Computed values

With r²SCAN, we obtain for KCdCO₃H [P-6m2] (on the lattice of KCdCO3F) a mean NN distance of 1.763 Å and an average distance from the H site to its 2 nearest neighbors of 2.218 Å.

Calculations on C₆H₁₈SSi₂ [C2/c] (at 6 GPa) with r2SCAN+rVV10 (remark: doubtful) yield an orientationally averaged effective hole mass (harmonic average) of 2.773 m_0.